Calculated properties

r2SCAN+D3(BJ) run on YMoN3 (110) surface [Pmc2_1], 12.1 Å film finished: VBM depth below vacuum = 6.13 eV
HISS run on In2Ga2P3As (11-20) surface [P3m1], 4.0 Å film finished: VBM depth below vacuum = 6.32 eV
HSE06+D3 run on TiS2 [P63mc], sheet, 1 layer finished: VBM depth below vacuum = 6.24 eV
DFT-LDA run on AgPbSeF (101) surface [P4/nmm], 11.2 Å film finished: VBM depth below vacuum = 5.32 eV
HISS run on In2Ga3AsSb4 [Imm2], (010) surface, 6.6 Å film finished: VBM depth below vacuum = 4.98 eV
DFT (r2SCAN) run on Zn2Ge3O8, (100)-oriented film, about 10 Å thick (on the ordered crystal's own axes), with Cd for the outermost Zn finished: VBM depth below vacuum = 4.85 eV
HSE12 run on double perovskite La2FeCoO6 (11-20) surface [R-3], 10.9 Å film finished: VBM depth below vacuum = 6.76 eV
DFT (r2SCAN) run on SnGe4Si [Cm], (010) surface, 4.1 Å film, hydrogen-capped finished: VBM depth below vacuum = 5.05 eV